First-principles data

Crystal & Space group & Functional & Heyd–Scuseria–Ernzerhof (HSE06) energy gap Eg [eV] \\
\hline
tetragonal Rb2MnBr5 & P4/mmm & hybrid DFT (HSE06) & 1.42 \\
FeB2O3F2 & Cm & hybrid DFT (HSE06) & 4.34 \\
tetragonal NiTiN2 & I41/amd & hybrid DFT (HSE06) & 1.78 \\
tetragonal SrCoN & P42/mmc & hybrid DFT (HSE06) & 0.62 \\
Ba2CuReO6 & I4mm & hybrid DFT (HSE06) & 1.27 \\
Li11Ni4Te3O19 & P1 & hybrid DFT (HSE06) & 2.53 \\
trigonal Rb3As2Cl9 & P-3m1 & hybrid DFT (HSE06) & 3.06 \\
orthorhombic Mg5Ni2O8 & Immm & hybrid DFT (HSE06) & 2.50 \\